Calculated properties

## rhombohedral HfBi2CaO6 (space group R3, No. 146), pressure: 8 GPa
DFT (PBEsol) results
energy at which optical absorption first reaches 10 per micrometre: 3.159 eV
spectral reflectance at 589 nm: 20.59 %
n(589 nm): 2.661
extinction coefficient at 589 nm: 0.000
n(193 nm): 2.181
extinction coefficient at 193 nm: 1.794

## trigonal Al2B6N5P3 (space group P3m1, No. 156), under uniaxial strain of +1% in the [1-100] direction
TM results
energy at which optical absorption first reaches 10 per micrometre: 3.384 eV
spectral reflectance at 589 nm: 23.25 %
n(589 nm): 2.862
extinction coefficient at 589 nm: 0.031
n(193 nm): 3.061
extinction coefficient at 193 nm: 1.552

## rhombohedral SnSc2CdO6 (space group R3, No. 146), uniaxial strain ∥ [0001]: +1%, transverse dimensions constant
HSE06 hybrid DFT results
energy at which optical absorption first reaches 10 per micrometre: 5.235 eV
spectral reflectance at 589 nm: 11.25 %
n(589 nm): 2.009
extinction coefficient at 589 nm: 0.000
n(193 nm): 2.631
extinction coefficient at 193 nm: 0.548

## tetragonal ordered MgSn0.5Si0.5As2 (space group I-4, No. 82), (100)-plane biaxial strain: +2%
mTASK results
energy at which optical absorption first reaches 10 per micrometre: 2.708 eV
spectral reflectance at 589 nm: 24.93 %
n(589 nm): 2.995
extinction coefficient at 589 nm: 0.000
n(193 nm): 2.050
extinction coefficient at 193 nm: 2.106

## monoclinic Ag6Si2O7 (space group P2/c, No. 13), under uniaxial strain of +1.5% in the [010] direction
r2SCAN meta-GGA results
energy at which optical absorption first reaches 10 per micrometre: 2.196 eV
spectral reflectance at 589 nm: 19.00 %
n(589 nm): 2.463
extinction coefficient at 589 nm: 0.414
n(193 nm): 1.883
extinction coefficient at 193 nm: 0.937

## monoclinic BiBa5PO2 (space group Cm, No. 8)
DFT (PBEsol) results
energy at which optical absorption first reaches 10 per micrometre: 1.669 eV
spectral reflectance at 589 nm: 39.72 %
n(589 nm): 3.658
extinction coefficient at 589 nm: 1.605
n(193 nm): 1.295
extinction coefficient at 193 nm: 1.288

## tetragonal Mg3BN3 (space group P4/mmm, No. 123), (001)-plane biaxial strain: +2%
HSE12s results
energy at which optical absorption first reaches 10 per micrometre: 4.688 eV
spectral reflectance at 589 nm: 11.91 %
n(589 nm): 2.053
extinction coefficient at 589 nm: 0.030
n(193 nm): 2.291
extinction coefficient at 193 nm: 0.459

## orthorhombic Al4PbBaSe4Te4 (space group C222, No. 21)
AM05 results
energy at which optical absorption first reaches 10 per micrometre: 2.437 eV
spectral reflectance at 589 nm: 31.16 %
n(589 nm): 3.527
extinction coefficient at 589 nm: 0.045
n(193 nm): 1.560
extinction coefficient at 193 nm: 2.055

## orthorhombic CuNaSe (space group Cmme, No. 67), (001)-plane biaxial strain: +2%
TM results
energy at which optical absorption first reaches 10 per micrometre: 2.765 eV
spectral reflectance at 589 nm: 22.27 %
n(589 nm): 2.788
extinction coefficient at 589 nm: 0.000
n(193 nm): 1.425
extinction coefficient at 193 nm: 1.438

## cubic GeSiO3 (space group Pm-3m, No. 221)
mBJ results
energy at which optical absorption first reaches 10 per micrometre: 4.137 eV
spectral reflectance at 589 nm: 17.42 %
n(589 nm): 2.433
extinction coefficient at 589 nm: 0.000
n(193 nm): 2.378
extinction coefficient at 193 nm: 1.593

## monoclinic MoSr3O6 (space group C2/m, No. 12)
mBJ results
energy at which optical absorption first reaches 10 per micrometre: 3.761 eV
spectral reflectance at 589 nm: 12.97 %
n(589 nm): 2.126
extinction coefficient at 589 nm: 0.000
n(193 nm): 1.674
extinction coefficient at 193 nm: 0.003

## B20 RuGe (space group P213, No. 198)
TASK results
energy at which optical absorption first reaches 10 per micrometre: 0.404 eV
spectral reflectance at 589 nm: 49.71 %
n(589 nm): 4.894
extinction coefficient at 589 nm: 2.047
n(193 nm): 2.671
extinction coefficient at 193 nm: 2.544

## tetragonal ordered KTa0.25Nb0.75N2 (space group P-4, No. 81)
r2SCAN meta-GGA results
energy at which optical absorption first reaches 10 per micrometre: 2.909 eV
spectral reflectance at 589 nm: 21.46 %
n(589 nm): 2.726
extinction coefficient at 589 nm: 0.000
n(193 nm): 2.197
extinction coefficient at 193 nm: 1.245

## rhombohedral Sn2RbKO3 (space group R-3m, No. 166)
DFT (PBEsol) results
energy at which optical absorption first reaches 10 per micrometre: 2.408 eV
spectral reflectance at 589 nm: 18.96 %
n(589 nm): 2.490
extinction coefficient at 589 nm: 0.333
n(193 nm): 1.581
extinction coefficient at 193 nm: 0.873

## tetragonal ordered Hf0.25Zr0.75O2 (space group I-42m, No. 121), (100)-plane biaxial strain: +1.5%
TPSS results
energy at which optical absorption first reaches 10 per micrometre: 4.617 eV
spectral reflectance at 589 nm: 16.74 %
n(589 nm): 2.385
extinction coefficient at 589 nm: 0.000
n(193 nm): 2.768
extinction coefficient at 193 nm: 1.093

## monoclinic KScS2O8 (space group C2/m, No. 12), constrained to the ScAgS2O8 lattice
r2SCAN meta-GGA results
energy at which optical absorption first reaches 10 per micrometre: 5.387 eV
spectral reflectance at 589 nm: 6.330 %
n(589 nm): 1.672
extinction coefficient at 589 nm: 0.000
n(193 nm): 1.485
extinction coefficient at 193 nm: 0.193
expt.: unstrained KScS2O8 (phase not stated): refractive index 1.528 (single crystal, at 589 nm, in the basal plane, crystals regarded as uniaxial positive)